| Compound | Case | Theory | Remark | Result |
|---|---|---|---|---|
| GaN(10-10), with one F on each top Ga and one H on each top N, after adsorbing 6.1 HF per nm² | 0.99 nm² cell | r²SCAN+rVV10 | a rebuilt layer, which a real surface needn't reach | mean net atomic charge (Bader) of added H with 1 N neighbours 0.39 e; mean H-N bond length for added H bonded to 1 N 1.019 Å |
| adatom–rest-atom Si(111)(2×2) dosed from the pristine state to 2.0 adsorbed HBr per nm² | 1.53 nm² cell | r²SCAN+rVV10 | a rebuilt layer, which a real surface needn't reach | mean net atomic charge (Bader) of added Br with 1 Si neighbours -0.69 e; mean Br-Si bond length for added Br bonded to 1 Si 2.238 Å |
| diamond(111), with one H on each top C atom, after replacing 18.3 H per nm² by F | 0.88 nm² cell | r²SCAN+rVV10 | - | mean net atomic charge (Bader) of added F with 1 C neighbours -0.63 e; mean F-C bond length for added F bonded to 1 C 1.361 Å |